First-principles data

| compound | space group | theory | remark | me* [m₀] |
|---|---|---|---|---|
| K4Sr4AsPBi2 | I4mm | r²SCAN | - | 0.22 |
| SrCaMo2O8 | I-4 | r²SCAN | - | 2.75 |
| CsRb2TlCl6 | R3 | HSE | - | 1.03 |
| YTl2BiSe2S2 | P2/m, No. 10 | HLE16 | - | 0.29 |
| In3Al4P4As3 | R3m, No. 160 | AK13 | - | 0.23 |
| B5N3PAs | Imm2 | GGA-PBEsol | doubtful: the gap is so narrow that the bands may be inverted | 0.26 |
| ordered Sn0.5Ge0.1Si0.4 | Imm2, No. 44 | LAK | - | 0.16 |
| AgAlGeSe2S2 | C2 | LDA | - | 0.54 |
| BSiPN4 | R3, No. 146 | HSE | - | 1.48 |
| In4As2PSb | I-4, No. 82 | HISS+SOC | - | 0.05 |
| RbCdInCl6 | P312 | HLE17 | - | 1.20 |
| LiSr2AgSb2 | P-6m2, No. 187 | r²SCAN | - | 0.32 |
| LaYSc2Ge2O10 | C2 | rVV10 | - | 0.46 |
| ScCuSnS3 | Cmc21, No. 36 | GGA-PBEsol | doubtful | 0.75 |
| AgBiSnS4 | Imma, No. 74 | r²SCAN | - | 0.31 |
| SnPtO4 | Fdd2, No. 43 | MVS | - | 0.52 |